{"compound": "substitutional Rh on the Zr site in amorphous Zr41Si11N48", "system": "unweighted average over sites", "method": "RPBE on r2SCAN geometries", "remark": "not checked against measurements; a learned potential made the glass; some hops don't start from their lowest state; some hops differ from the host atom's; sites were chosen for an easy hop of the host's atom", "solute–vacancy binding energy for an adjacent Zr vacancy (positive = attraction) [eV]": -0.29, "Q − Q_self for the vacancy hop, with Zr as the self-diffusing atom (barrier difference less binding) [eV]": -0.50}
{"compound": "substitutional Au on the Zr site in amorphous Ni50Zr50", "system": "unweighted average over sites", "method": "r2SCAN meta-GGA", "remark": "not checked against measurements; a learned potential made the glass; only 1 site gave a value; sites were chosen for an easy hop of the host's atom", "solute–vacancy binding energy for an adjacent Zr vacancy (positive = attraction) [eV]": -0.20, "energy barrier for hopping into an adjacent Zr vacancy [eV]": 0.41}